First-principles data

compound  symmetry  theory  remark  ΔE$_{f}$ [eV/atom]
Y3CuSnSe7  P63  PBEsol  -  -1.30
indium suboxide  R$\bar{3}$m  SCAN  doubtful: it includes the strain energy of another functional's geometry  -0.78
Lu6AsS4  Cmcm  SevenNet-l3i5 (machine-learned potential)  -  -1.61
Li$_{3}$AsSe$_{4}$  P$\bar{4}$3m  BEEF-vdW  -  -0.70
LuMn2Si2  I4/mmm  r²SCAN  -  -0.61
Ag2CdSiS3Te  Pm  PBEsol  -  -0.35
Ge$_{4}$SiC$_{3}$  P$\bar{6}$m2  MACE-MPA-0 (machine-learned potential)  doubtful: it includes the strain energy of another functional's geometry  1.22
In5N3Sb2  R3m  PBEsol  -  0.11
Sr$_{2}$AuSn  Amm2  HSE06  -  -0.64
Hf$_{5}$Zn$_{2}$Al  I4/mmm  optB88-vdW  doubtful: it includes the strain energy of another functional's geometry  -0.22
Sc4PTeSeS  P2/m  BEEF-vdW  doubtful: it includes the strain energy of another functional's geometry  -1.55
Mo$_{3}$S$_{4}$Te$_{2}$  P$\bar{3}$m1  optB88-vdW  doubtful: it includes the strain energy of another functional's geometry  -0.63
Sn$_{4}$Si$_{7}$C  Pm  SG4  doubtful: it includes the strain energy of another functional's geometry  0.31
NbSCl$_{2}$  C2  r2SCAN+D3(BJ)  -  -1.32
triclinic Y₂FeCoGe₄ (yttrium iron cobalt germanide)  P1, #1  N12  doubtful: it includes the strain energy of another functional's geometry  -0.72
TaAg  Pm$\bar{3}$m  LDA  -  0.58